First-principles data

- orthorhombic Cu3Sn(100)/cubic Laves phase NdMg2(111): r2SCAN+rVV10 separation work 2.21 J m-2, shortest nearest-neighbor distance across the interface 2.72 Å, contact potential Vc 1.42 eV